According to r2SCAN+rVV10, Sc2Zr3Te6 [P-31m] has a density of 6.39 g/cm³, an energy above competing phases of 79 meV/atom, a cohesive energy of 4.93 eV/atom and a states at Fermi level of 0.59 per eV per atom.
At the r2SCAN+rVV10 level, famatinite In$_{0.25}$Ga$_{0.75}$As shows a density of 5.44 g/cm³, an energy above competing phases of 12 meV/atom and a cohesive energy of 3.41 eV/atom.